With r²SCAN+rVV10, we obtain for V/N co-substituted polar orthorhombic Hf₀.₅Zr₀.₅O₂, V at 6.25% of the cation sublattice and N at 3.12% of the anion sublattice (zero external stress, random alloy modelled by one Hf₁₅Zr₁₅V₂O₆₂N₂ SQS) an effective coordination number of V of 3.8, a mean bond length at V sites of 1.830 Å, an effective coordination number of Hf of 6.6, a mean bond length at Hf sites of 2.126 Å, an effective coordination number of Zr of 6.6 and a mean bond length at Zr sites of 2.140 Å.